DFT results

tetragonal Ge1 Ta1 Tm1 in No. 129; r²SCAN (remark: 4f moments left out); highest magnetic moment on any atom: 0.18 μB; μ_0M_s: 0.12 T; absolute DOS spin polarization at EF: 31 %
monoclinic Fe1 Li4 Ni3 O16 P4 in No. 6; r²SCAN+U; highest magnetic moment on any atom: 3.45 μB; μ_0M_s: 0.08 T; lowest energy among non-FM spin configurations, referenced to FM: -10 meV per magnetic atom
orthorhombic Ge2 Lu1 Mn1 in No. 65; r²SCAN; highest magnetic moment on any atom: 3.54 μB; μ_0M_s: 0.00 T; absolute DOS spin polarization at EF: 0.00 %; lowest energy among non-FM spin configurations, referenced to FM: -15 meV per magnetic atom
orthorhombic Al1 Sn1 V4 in No. 65; r²SCAN; highest magnetic moment on any atom: 1.40 μB; μ_0M_s: 0.00 T; absolute DOS spin polarization at EF: 0.00 %; lowest energy among non-FM spin configurations, referenced to FM: -31 meV per magnetic atom
FeCoB2 in Pmc21; r²SCAN (remark: the magnetic order is undecided); highest magnetic moment on any atom: 1.77 μB; μ_0M_s: 0.00 T; absolute DOS spin polarization at EF: 0.00 %; lowest energy among non-FM spin configurations, referenced to FM: -4 meV per magnetic atom
tetragonal Fe4 Pt1 in No. 87; r²SCAN; highest magnetic moment on any atom: 2.96 μB; μ_0M_s: 2.20 T; absolute DOS spin polarization at EF: 55 %; lowest energy among non-FM spin configurations, referenced to FM: 129 meV per magnetic atom
monoclinic O6 Os1 Sr2 Ta1 in No. 12; r²SCAN; highest magnetic moment on any atom: 0.53 μB; μ_0M_s: 0.09 T; absolute DOS spin polarization at EF: 100 %; lowest energy among non-FM spin configurations, referenced to FM: 39 meV per magnetic atom
cubic B1 Co6 Ta2 in No. 225; r²SCAN (remark: the magnetic order is undecided); highest magnetic moment on any atom: 0.60 μB; μ_0M_s: 0.00 T; absolute DOS spin polarization at EF: 0.00 %; lowest energy among non-FM spin configurations, referenced to FM: -4 meV per magnetic atom